{"compound": "Tb6CoTe2", "space_group": "Pmc21", "system": "(010) surface, ending in Tb over Te", "method": "r2SCAN+rVV10", "remark": "4f moments left out", "local moment on the cobalt atoms nearest the surface [μ_B]": 0.21}
{"compound": "(1 0 0) NiPt5 surface", "space_group": "P4/mmm", "system": "top layer a half layer of NiPt2, then 3 Pt", "method": "r²SCAN", "local moment on the platinum atoms nearest the surface [μ_B]": 0.09, "local moment on the nickel atoms nearest the surface [μ_B]": 1.15}
{"compound": "(1 0 0) MgTaCoIr surface", "space_group": "F-43m", "system": "top layer a half layer of MgTa, then CoIr", "method": "r²SCAN", "local moment on the cobalt atoms nearest the surface [μ_B]": 1.44}
{"compound": "(0 1 0) Ba2GdCl7 surface", "space_group": "P21/c", "system": "top layer Cl, then Ba", "method": "r2SCAN+rVV10", "local moment on the gadolinium atoms nearest the surface [μ_B]": 6.95}
{"compound": "(1 1 1) Mn2Al3 surface", "space_group": "P4132", "system": "top layer a half layer of Al, then 3 Al and 3 Mn", "method": "r²SCAN", "local moment on the manganese atoms nearest the surface [μ_B]": 3.46}
{"compound": "(11-20) Gd3ScO6 surface", "space_group": "R-3", "system": "top layer a half layer of Gd, then O", "method": "r²SCAN", "local moment on the gadolinium atoms nearest the surface [μ_B]": 6.69}
{"compound": "(10-11) BaIr2O6 surface", "space_group": "P-31m", "system": "top layer 2 O, then Ir", "method": "r²SCAN", "local moment on the iridium atoms nearest the surface [μ_B]": 0.45}
{"compound": "Ag2CrO2(PO4)", "space_group": "C2/m", "system": "(20-1) surface, ending in 2 Ag over O", "method": "r²SCAN", "local moment on the chromium atoms nearest the surface [μ_B]": 0.80}
{"compound": "(0 0 1) triclinic potassium gadolinium molybdate surface", "system": "top layer K, then O", "method": "r²SCAN", "local moment on the gadolinium atoms nearest the surface [μ_B]": 6.86}
{"compound": "(11-20) 2H-cuprous ferrite surface", "system": "top layer CuFeO2, then CuFeO2", "method": "r2SCAN+U", "local moment on the iron atoms nearest the surface [μ_B]": 3.68}
{"compound": "(0 0 1) AgOF surface", "space_group": "P-1", "system": "top layer a half layer of O, then a half layer of O and Ag", "method": "r²SCAN", "local moment on the oxygen atoms nearest the surface [μ_B]": 0.54}
{"compound": "MnFeGe", "space_group": "Pmmn", "system": "(100) surface, ending in MnFeGe over MnFeGe", "method": "r²SCAN", "local moment on the manganese atoms nearest the surface [μ_B]": 3.96, "local moment on the iron atoms nearest the surface [μ_B]": 2.76}
{"compound": "(11-20) Ba2NiTeO6 surface", "space_group": "R-3m", "system": "top layer 2 O, then Ba2NiTeO2", "method": "r2SCAN+U", "local moment on the nickel atoms nearest the surface [μ_B]": 1.60}
{"compound": "Fe3SnGe", "space_group": "R-3m", "system": "(0001) surface, ending in half a plane of Sn over Fe3Ge", "method": "r²SCAN", "local moment on the iron atoms nearest the surface [μ_B]": 2.74}
{"compound": "MnMoTeO6", "space_group": "P21212", "system": "(001) surface, ending in 2 O over Mo", "method": "r2SCAN+U+rVV10", "local moment on the manganese atoms nearest the surface [μ_B]": 4.20}
{"compound": "(0 0 1) Co3Al2Si surface", "space_group": "P4/mmm", "system": "top layer a half layer of Si, then Co", "method": "r²SCAN", "local moment on the cobalt atoms nearest the surface [μ_B]": 0.03}
{"compound": "(10-110) Ti4CrC5 surface", "space_group": "R-3m", "system": "top layer Ti4CrC5, then Ti4CrC5", "method": "r²SCAN", "local moment on the chromium atoms nearest the surface [μ_B]": 0.98}
{"compound": "(1 0 3) tetragonal Ba2YCu3O6 surface", "space_group": "P4/mmm", "system": "top layer O, then O and O", "method": "r²SCAN", "local moment on the copper atoms nearest the surface [μ_B]": 0.32}
{"compound": "botallackite (tribasic copper chloride)", "system": "(2 0 -1) face, top layer 2 O, then H", "method": "r2SCAN+rVV10", "local moment on the copper atoms nearest the surface [μ_B]": 0.66}
{"compound": "(3 1 1) spinel cadmium ferrite surface", "system": "top layer a half layer of Fe, then 2 O", "method": "r2SCAN+U", "local moment on the iron atoms nearest the surface [μ_B]": 3.52}
{"compound": "TaMnIrPt", "space_group": "Pmmm", "system": "(111) surface, ending in TaMnIrPt over TaMnIrPt", "method": "r²SCAN", "local moment on the manganese atoms nearest the surface [μ_B]": 4.03, "local moment on the tantalum atoms nearest the surface [μ_B]": 0.26}
{"compound": "(1 0 1) RhPt4 surface", "space_group": "I4/m", "system": "top layer a half layer of Rh, then Pt", "method": "r²SCAN", "local moment on the rhodium atoms nearest the surface [μ_B]": 1.00, "local moment on the platinum atoms nearest the surface [μ_B]": 0.24}
{"compound": "(0 0 1) TaVO4 surface", "space_group": "C2/m", "system": "top layer 2 O, then VO", "method": "r2SCAN+U", "local moment on the vanadium atoms nearest the surface [μ_B]": 1.48}
{"compound": "(1 0 0) BaCaMnTe3 surface", "space_group": "Cmcm", "system": "top layer BaCaMnTe3, then BaCaMnTe3", "method": "r2SCAN+rVV10", "local moment on the manganese atoms nearest the surface [μ_B]": 4.30}
{"compound": "(14-50) Tm6ReO12 surface", "space_group": "R-3", "system": "top layer Tm2O2 (out of Tm6ReO8), then 2 O, Tm4ReO6 (out of Tm6ReO8) and 2 O", "method": "r²SCAN", "remark": "4f moments left out", "local moment on the rhenium atoms nearest the surface [μ_B]": 0.28}
{"compound": "(2 0 -1) Zr3Fe surface", "space_group": "C2/m", "system": "top layer Zr, then ZrFe", "method": "r²SCAN", "local moment on the iron atoms nearest the surface [μ_B]": 0.96}
{"compound": "Sr2CoWO6 (strontium cobalt tungstate)", "space_group": "P-1", "system": "(0 0 1) face, top layer a half layer of Co, then O", "method": "r2SCAN+U", "local moment on the cobalt atoms nearest the surface [μ_B]": 2.34}
{"compound": "Cu(IO3)2 (copper iodate)", "space_group": "P21", "system": "(0 0 1) face, top layer I, then O and O", "method": "r²SCAN", "local moment on the copper atoms nearest the surface [μ_B]": 0.66}
{"compound": "(0 1 0) orthorhombic dimanganese boride surface", "space_group": "Fddd", "system": "top layer Mn, then Mn2B2", "method": "r²SCAN", "local moment on the manganese atoms nearest the surface [μ_B]": 3.41}
{"compound": "K2MoOCl5 (potassium oxopentachloromolybdate(V))", "space_group": "Pnma", "system": "(0 1 1) face, top layer KCl, then Cl and OCl", "method": "r2SCAN+rVV10", "local moment on the molybdenum atoms nearest the surface [μ_B]": 0.38}
{"compound": "(1 1 2) La5MnOs3O16 surface", "space_group": "P-1", "system": "top layer a half layer of O, then O", "method": "r2SCAN+U", "local moment on the osmium atoms nearest the surface [μ_B]": 0.64, "local moment on the manganese atoms nearest the surface [μ_B]": 4.01}
{"compound": "(1 0 1) Sc5MgCo4 surface", "space_group": "P4/mmm", "system": "top layer Co, then Sc and Co", "method": "r²SCAN", "local moment on the cobalt atoms nearest the surface [μ_B]": 1.90, "local moment on the scandium atoms nearest the surface [μ_B]": 0.13}